Simulation summary

RbTe6 [C2/c] by r2SCAN+rVV10 → nearest-neighbour spacing d(Te–Te) 2.79 Å, dNN(Rb–Te) 3.69 Å
CoRh6Pt5 [Immm] by DFT-r2SCAN → dNN(Rh–Pt) 2.64 Å, dNN(Co–Rh) 2.67 Å, nearest-neighbour spacing d(Pt–Pt) 2.69 Å
Rb2NaCoH6 [Fm-3m] by DFT-r2SCAN → dNN(Co–H) 1.58 Å, dNN(Na–H) 2.48 Å, dNN(Rb–H) 2.91 Å
SrPt2Ga [R-3m] by DFT-r2SCAN → dNN(Pt–Ga) 2.55 Å, dNN(Sr–Pt) 3.21 Å, dNN(Sr–Ga) 3.29 Å
K3NdDy2Se6 [C2/m] by r2SCAN+rVV10 → dNN(Dy–Se) 2.88 Å, dNN(Nd–Se) 2.95 Å, dNN(K–Se) 3.23 Å
SrCr5S8 [Cm] by DFT-r2SCAN → dNN(Cr–S) 2.35 Å, dNN(Sr–S) 3.06 Å
ZrAuB [Cmcm] by DFT-r2SCAN → nearest-neighbour spacing d(B–B) 1.81 Å, dNN(Zr–B) 2.50 Å, dNN(Au–B) 2.55 Å
Pd8Ge2P [C2/m] by DFT-r2SCAN → dNN(Pd–P) 2.39 Å, dNN(Pd–Ge) 2.40 Å
ErGa [Cmcm] by DFT-r2SCAN → nearest-neighbour spacing d(Ga–Ga) 2.58 Å, dNN(Er–Ga) 3.01 Å
BaAuSn3 [I4mm] by DFT-r2SCAN → dNN(Au–Sn) 2.73 Å, dNN(Ba–Sn) 3.75 Å
ZrAu [P4/mmm] by DFT-r2SCAN → dNN(Zr–Au) 2.99 Å
ErS2 [P2_1/c] by DFT-r2SCAN → nearest-neighbour spacing d(S–S) 2.15 Å, dNN(Er–S) 2.74 Å
Zr3Ni6Ge5 [Pmmn] by DFT-r2SCAN → dNN(Ni–Ge) 2.32 Å, dNN(Zr–Ge) 2.83 Å, dNN(Zr–Ni) 2.83 Å
Y2Mn5B4 [Fmmm] by DFT-r2SCAN → dNN(Mn–B) 2.03 Å, dNN(Y–B) 2.81 Å
BaCu4SnP2 [P4/mmm] by DFT-r2SCAN → dNN(Cu–P) 2.27 Å, dNN(Cu–Sn) 2.67 Å, dNN(Ba–P) 3.41 Å
CsLiMnI4 [P2_1/m] by r2SCAN+U+rVV10 → dNN(Mn–I) 2.68 Å, dNN(Li–I) 2.76 Å, dNN(Cs–I) 3.78 Å
FeNpI6 [P-31m] by r2SCAN+U+rVV10 → dNN(Fe–I) 2.86 Å, dNN(Np–I) 3.00 Å
GeSeBr2 [Pnna] by r2SCAN+rVV10 → dNN(Ge–Br) 2.30 Å, dNN(Ge–Se) 2.36 Å
C12H12Br2MnN4O2 [C2/c] by r2SCAN+rVV10 → dNN(O–H) 0.99 Å, dNN(C–H) 1.08 Å, dNN(C–N) 1.28 Å, dNN(Mn–N) 2.27 Å, dNN(H–Br) 2.35 Å
LaY2Co6 [P6/mmm] by DFT-r2SCAN → nearest-neighbour spacing d(Co–Co) 2.22 Å, dNN(Y–Co) 3.06 Å, dNN(La–Co) 3.08 Å
LaAlSi2 [Pnma] by DFT-r2SCAN → nearest-neighbour spacing d(Si–Si) 2.38 Å, dNN(Al–Si) 2.54 Å, dNN(La–Si) 3.10 Å
La3Ni2Al3 [Cmcm] by DFT-r2SCAN → dNN(Ni–Al) 2.45 Å, dNN(La–Al) 3.07 Å, dNN(La–Ni) 3.10 Å
NiPd2Ga8 [C2/m] by DFT-r2SCAN → dNN(Ni–Ga) 2.34 Å, dNN(Pd–Ga) 2.54 Å
Cu3PtO6 [P1] by r2SCAN+U → dNN(Cu–O) 1.91 Å, dNN(Pt–O) 1.98 Å
ScHf3Zn4 [Pmmm] by DFT-r2SCAN → dNN(Hf–Zn) 2.85 Å, dNN(Sc–Zn) 2.85 Å
LiTeO2Br [P2_1/m] by r2SCAN+rVV10 → dNN(Te–O) 1.85 Å, dNN(Li–O) 1.97 Å, dNN(Li–Br) 2.63 Å
Ag3CuF6 [R-3] by DFT-r2SCAN → dNN(Cu–F) 1.93 Å, dNN(Ag–F) 2.33 Å
Li3Ca2PtO6 [C2/m] by DFT-r2SCAN → dNN(Li–O) 1.98 Å, dNN(Pt–O) 2.00 Å, dNN(Ca–O) 2.31 Å
Ti5Zn2Sn [I4/mmm] by DFT-r2SCAN → dNN(Ti–Zn) 2.77 Å, dNN(Ti–Sn) 2.86 Å
La2Cu4Al5 [Fmmm] by DFT-r2SCAN → dNN(Cu–Al) 2.47 Å, dNN(La–Cu) 3.12 Å
Sr2Mg12Zn7 [P-6] by DFT-r2SCAN → dNN(Mg–Zn) 2.70 Å, dNN(Sr–Zn) 3.35 Å
LaCoGeSi [P2_1/m] by DFT-r2SCAN → dNN(Co–Si) 2.32 Å, dNN(Co–Ge) 2.42 Å, dNN(La–Si) 3.03 Å